Task: estimate the rev-vdW-DF2 result for chd adsorbed on Mo(110) precovered with 2.3 (EtCp) per nm² (1.75 nm² cell, chd: 1,3-cyclohexadiene) (remark: this method missed its lab check on clean surfaces; the clean surface's cell may differ in width).
Answer: change in adsorption energy from the clean surface (positive if weaker) 1.54 eV

Q: What does optB88-vdW//rev-vdW-DF2 give for H2 adsorbed on F-precovered Ir(211) with 14.6 F atoms per nm² (supercell area of 1.09 nm²) (remark: the same calculation in rev-vdW-DF2 missed its lab check on clean surfaces; an adsorbed state may be short-lived; it may split as it lands; the layer has a lower arrangement that the search missed)?
A: The change in adsorption energy from the clean surface (positive if weaker) is -0.02 eV.

Q: What does RPBE//rev-vdW-DF2 give for Ni(iPr-amd)2 adsorbed on Ni/Si-terminated NiSi(111) precovered with 3.9 I per nm² (1.54 nm² cell, iPr-amd: N,N'-diisopropylacetamidinate) (remark: the same calculation in rev-vdW-DF2 missed its lab check on clean surfaces; the clean surface was searched harder than the layer; it binds differently on the clean surface)?
A: The change in adsorption energy from the clean surface (positive if weaker) is 0.63 eV.

Q: What does r2SCAN+rVV10//rev-vdW-DF2 give for SiH2Cl adsorbed on Co/Si-terminated CoSi(100) precovered with 1.9 (EtCp) per nm² (1.56 nm² cell) (remark: the same calculation in rev-vdW-DF2 missed its lab check on clean surfaces; the slab's lower magnetic state isn't used; the clean surface's cell may differ in width)?
A: The change in adsorption energy from the clean surface (positive if weaker) is 0.12 eV.

Task: estimate the rev-vdW-DF2 result for Al(C2H5)3 adsorbed at 8.8 Cl nm⁻² precoverage on the Al-terminated γ-TiAl(110) surface (supercell area of 1.37 nm²) (remark: this method missed its lab check on clean surfaces; the surface itself rearranges; the layer rearranges into a lower form than its reference; an adsorbed state may be short-lived; it may split as it lands; the search may have missed a lower arrangement of the layer; may include a further rebuilding of the surface; the layer is metastable; it binds differently on the clean surface).
Answer: change in adsorption energy from the clean surface (positive if weaker) 0.49 eV

Task: estimate the rev-vdW-DF2 result for CH3CH2O on Cp-precovered Rh(111) (1.9 Cp/nm²) (supercell area of 1.57 nm²) (remark: this method missed its lab check on clean surfaces; the clean surface's cell may differ in width).
Answer: change in adsorption energy from the clean surface (positive if weaker) 0.17 eV

Q: What does optB88-vdW//rev-vdW-DF2 give for Ru(EtCp)2 adsorbed on Al-terminated RuAl(100) precovered with 22.3 Ru per nm² (1.61 nm² cell) (remark: the same calculation in rev-vdW-DF2 missed its lab check on clean surfaces; an adsorbate's ring lies on the surface, and has nearly left its metal; it may split as it lands; the search may have missed a lower arrangement of the layer; it binds differently on the clean surface)?
A: The change in adsorption energy from the clean surface (positive if weaker) is -4.24 eV.

Task: estimate the optB88-vdW//rev-vdW-DF2 result for the SiH2I adsorbate on the Si termination of Mo3Si(110) with an existing N(CH3)2 adlayer (3.7 N(CH3)2 nm⁻²) (supercell area of 1.35 nm²) (remark: the same calculation in rev-vdW-DF2 missed its lab check on clean surfaces; an adsorbed state may be short-lived; the search may have missed a lower arrangement of the layer).
Answer: change in adsorption energy from the clean surface (positive if weaker) 0.19 eV

Q: What does r2SCAN+rVV10//rev-vdW-DF2 give for Ru(CO)4* on NH-precovered Ru(0001), 7.9 NH nm⁻² (supercell area of 1.02 nm²) (remark: the same calculation in rev-vdW-DF2 missed its lab check on clean surfaces; a ligand is bound by another atom than usual; the layer rearranges into a higher form than its reference, and a lower one may exist; an adsorbed state may be short-lived; it may split as it lands)?
A: The change in adsorption energy from the clean surface (positive if weaker) is 0.54 eV.

Task: estimate the r2SCAN+rVV10//rev-vdW-DF2 result for Cu(acac)2 adsorbed on Al-terminated θ-CuAl2(001) precovered with 2.7 C2H5 per nm² (1.83 nm² cell, acac: acetylacetonate) (remark: the same calculation in rev-vdW-DF2 missed its lab check on clean surfaces; the surface itself rearranges; it may split as it lands).
Answer: change in adsorption energy from the clean surface (positive if weaker) 0.00 eV

Task: estimate the RPBE//rev-vdW-DF2 result for Al(CH3)2 adsorbed on Al/Co-terminated CoAl(110) precovered with 6.6 Cl per nm² (0.91 nm² cell) (remark: the same calculation in rev-vdW-DF2 missed its lab check on clean surfaces; an adsorbed state may be short-lived; it binds differently on the clean surface).
Answer: change in adsorption energy from the clean surface (positive if weaker) 0.03 eV

Q: What does RPBE//rev-vdW-DF2 give for Al(CH3CH(CH2)CH3)3 adsorbed on Al/Sc-terminated Al3Sc(111) precovered with 2.0 acac per nm² (2.03 nm² cell, acac: acetylacetonate) (remark: the same calculation in rev-vdW-DF2 missed its lab check on clean surfaces; it binds differently on the clean surface)?
A: The change in adsorption energy from the clean surface (positive if weaker) is 1.74 eV.

Q: What does optB88-vdW//rev-vdW-DF2 give for H2 adsorbed on the mixed aluminum/rhodium-terminated (110) face of RhAl already covered with 13.8 hydrogen atoms per square nanometer (supercell area of 1.01 nm²) (remark: the same calculation in rev-vdW-DF2 missed its lab check on clean surfaces; it may split as it lands; it binds differently on the clean surface)?
A: The change in adsorption energy from the clean surface (positive if weaker) is 0.34 eV.

Q: What does rev-vdW-DF2 give for NiCl2 adsorbed on Si-terminated NiSi2(111) precovered with 6.1 I per nm² (1.15 nm² cell) (remark: this method missed its lab check on clean surfaces; a bond is so stretched that an adsorbate may be little more than its pieces; it may split as it lands)?
A: The change in adsorption energy from the clean surface (positive if weaker) is 0.24 eV.

Q: What does rev-vdW-DF2 give for SiHI2 on TaSi2(10-12) with Si termination and an Br precoverage of 7.9 per nm² (supercell area of 1.53 nm²) (remark: this method missed its lab check on clean surfaces; the surface itself rearranges; an adsorbed state may be short-lived; the layer has a lower arrangement that the search missed; may include a further rebuilding of the surface)?
A: The change in adsorption energy from the clean surface (positive if weaker) is 1.55 eV.

Task: estimate the r2SCAN+rVV10//rev-vdW-DF2 result for AlH(CH3) on NiAl(110) with mixed Al/Ni termination and an iPr-amd precoverage of 1.2 per nm² (1.64 nm² cell, iPr-amd: N,N'-diisopropylacetamidinate) (remark: the same calculation in rev-vdW-DF2 missed its lab check on clean surfaces; the clean surface's cell may differ in width).
Answer: change in adsorption energy from the clean surface (positive if weaker) -0.06 eV

Task: estimate the optB88-vdW//rev-vdW-DF2 result for Al(C2H5)3 on Al3Ta(110) with Al termination and an F precoverage of 15.1 per nm² (supercell area of 1.4 nm²) (remark: the same calculation in rev-vdW-DF2 missed its lab check on clean surfaces; the surface itself rearranges; an adsorbed state may be short-lived; it may split as it lands; the layer has a lower arrangement that the search missed; the search may have missed a lower arrangement of the layer; may include a further rebuilding of the surface; it binds differently on the clean surface).
Answer: change in adsorption energy from the clean surface (positive if weaker) 0.13 eV

Task: estimate the optB88-vdW//rev-vdW-DF2 result for MoCl5 adsorbed on Si-terminated tetragonal MoSi2(112) precovered with 4.8 Cl per nm² (1.24 nm² cell) (remark: the same calculation in rev-vdW-DF2 missed its lab check on clean surfaces; the surface itself rearranges; the layer rearranges into a higher form than its reference, and a lower one may exist; it may split as it lands; an adsorbed state may be short-lived).
Answer: change in adsorption energy from the clean surface (positive if weaker) 2.11 eV

Q: What does optB88-vdW//rev-vdW-DF2 give for SiCl3OH on Si-terminated tetragonal WSi2(112) with 12.9 preadsorbed O atoms per nm² (supercell area of 1.24 nm²) (remark: the same calculation in rev-vdW-DF2 missed its lab check on clean surfaces; the surface itself rearranges; it may split as it lands; may include a further rebuilding of the surface; it binds differently on the clean surface)?
A: The change in adsorption energy from the clean surface (positive if weaker) is -0.63 eV.

Task: estimate the rev-vdW-DF2 result for SiH3Cl adsorbed on Ru/Si-terminated CsCl-type RuSi(110) precovered with 6.2 CO per nm² (supercell area of 0.97 nm²) (remark: this method missed its lab check on clean surfaces; it may split as it lands; an adsorbed state may be short-lived).
Answer: change in adsorption energy from the clean surface (positive if weaker) 0.63 eV

Task: estimate the RPBE//rev-vdW-DF2 result for adsorbed AlH(CH3)2 on IrAl(110) (mixed Al/Ir termination, PF3 precoverage 2.9 nm⁻²) (supercell area of 1.02 nm²) (remark: the same calculation in rev-vdW-DF2 missed its lab check on clean surfaces; a bond is so stretched that an adsorbate may be little more than its pieces; it may split as it lands).
Answer: change in adsorption energy from the clean surface (positive if weaker) 0.58 eV